Computed values

R-Nb2O5 [C2/m], -2% uniaxial strain along [010] | MACE-MPA-0+D3(BJ) (machine-learned potential) | energy relative to the unstrained cell: 3.170 meV/atom | uniaxial stress, positive in tension: -3.496 GPa
silver fluoborate [Cmcm, #63], at the lattice parameters of NaBF4 | HSE06 hybrid DFT | theoretical smallest direct gap: 5.420 eV
SrHgSi [P6_3/mmc, #194], +1.6% [0001] uniaxial strain | DFT (PBEsol) (remark: doubtful: the k-mesh, or the interpolation on it, may be too coarse) | uniaxial stress, positive in tension: 0.662 GPa
Ag6Al [C2/m, #12] | MACE-MPA-0 (machine-learned potential) | formation energy: -0.04 eV/atom
AlB2P2As [I-4m2, #119] | r2SCAN-L | theoretical smallest direct gap: 0.951 eV
MgZn4SeTe4 [Imm2] | r2SCAN meta-GGA | lattice constant a: 4.308 Å | lattice constant b: 4.310 Å | lattice constant c: 30.50 Å | density: 5.132 g/cm³ | mean distance to the nearest neighbour: 2.617 Å
Tl3H2F [Immm, #71], under an applied pressure of 1.5 GPa | r2SCAN meta-GGA (remark: doubtful: two programs disagree under PBEsol) | lattice constant b: 5.353 Å | lattice constant c: 11.48 Å
B19 MoIr [Pmma, #51], biaxial ε_∥ = -2%, (001) plane | r2SCAN meta-GGA | lowest optical phonon at the zone centre (negative if imaginary): 117.6 cm⁻¹
ordered Ga0.75In0.25P0.75Sb0.25 [Amm2, #38] | r2SCAN meta-GGA | hole mass (harmonic mean over directions): 0.158 m_e
ordered PbHf0.5Ti0.5O3 [R3, #146], at the lattice parameters of Pb2HfZrO6 | HSE06 hybrid DFT | theoretical band gap: 3.46 eV
zhangpeishanite (BaFCl), +1.2% shear, axes [001] and [110] | PET-MAD-S 1.6 (machine-learned potential) | energy relative to the unstrained cell: 0.231 meV/atom | shear stress: 0.249 GPa
Hg3ZnSe2Te2 [R3m] | DFT-LDA | volume: 29.3 Å³/atom
CaSc2ZrO6 [R3, #146], +3.6% shear, axes [11-20] and [0001] | DFT (PBEsol) | energy relative to the unstrained cell: 3.551 meV/atom | shear stress: 2.561 GPa
CdGaBiTe [R3m] | r2SCAN meta-GGA | density: 6.412 g/cm³ | mean distance to the nearest neighbour: 2.743 Å | lattice constant a: 4.540 Å | lattice constant c: 22.58 Å | mean distance from the Ga site to its 4 nearest neighbours: 2.743 Å
YAu4 [I4/mmm, #139] | PET-OMAD-S (machine-learned potential) | formation energy: -0.53 eV/atom
Ba2SrB2O6 [C2/m, #12] | HSE06+BSE | binding energy of the lowest direct exciton: 0.791 eV | refractive index at 589 nm with excitons: 1.842
KNaMgTe2 [I-4m2, #119] | WC | volume: 33.2 Å³/atom
hcp elemental rhodium [P6_3/mmc, #194], under an applied pressure of 4 GPa | MN15-L (remark: doubtful) | mean Fermi velocity: 3.974 10⁵ m/s
strontium zirconium trioxide [R3c, #161], at the lattice parameters of CaZrO3 | HSE06+BSE | binding energy of the lowest direct exciton: 0.495 eV | refractive index at 589 nm with excitons: 2.164
La2TeSeO6F2 [P1, #1] | r2SCAN meta-GGA | density: 4.475 g/cm³ | mean distance to the nearest neighbour: 1.969 Å | lattice constant a: 4.629 Å | lattice constant b: 6.857 Å | lattice constant c: 7.349 Å | mean distance from Se to its 3 nearest neighbours: 1.706 Å
CuCd2As2O8 [P-1, #2] | MACE-MPA-0 (machine-learned potential) | shear modulus (Hill average): 21.27 GPa | Young's modulus (Hill average): 56.77 GPa | Poisson's ratio (Hill average): 0.334 | longitudinal speed of sound in a polycrystal: 4.149 km/s | transverse speed of sound in a polycrystal: 2.069 km/s | elastic Debye temperature: 283.1 K
zinc-blende Si0.5Ge0.5 [F-43m, #216], +2.4% [001] uniaxial strain | HSE06 hybrid DFT | theoretical smallest direct gap: 2.272 eV | energy relative to the unstrained cell: 4.720 meV/atom | uniaxial stress, positive in tension: 2.990 GPa
MgCdZn2S4 [P-42m], -2% biaxial strain in the (001) plane | r2SCAN meta-GGA (remark: without LO-TO splitting) | highest zone-center phonon: 369 cm-1
Co3Si [P6_3/mmc, #194] | PET-MAD-S 1.6 (machine-learned potential) | lowest optical phonon at the zone centre (negative if imaginary): 73.96 cm⁻¹
Hg2Zn4S5Se [R3m], +1% biaxial strain in the (0001) plane | CAM-B3LYP | theoretical smallest direct gap: 4.092 eV | energy relative to the unstrained cell: 1.763 meV/atom | mean in-plane stress, positive in tension: 1.239 GPa
Ti2V3C4 [C2/m, #12], under an applied pressure of 12 GPa | GFN1-xTB (tight binding) | volume: 9.2 Å³/atom
LaAgGa2Al [I-4m2, #119] | DFT-LDA | theoretical band gap: 0.00 eV
Ca3As2P [P-62m, #189] | rVV10 | density of states within about 0.4 eV of the Fermi level: 0.089 states/eV per atom
Ti2Pt2InBi [I-42d, #122] | HSE06 hybrid DFT | theoretical band gap: 1.19 eV
Ba2AuN [R3m, #160] | WC (remark: doubtful: it includes the strain energy of another functional's geometry) | formation energy: -0.66 eV/atom
V2Ni3Pd [Pmm2, #25] | OFR2 | theoretical band gap: 0.00 eV
Na2Mg2SbBi [P4mm, #99] | DFT (PBEsol) | elastic Debye temperature: 206.7 K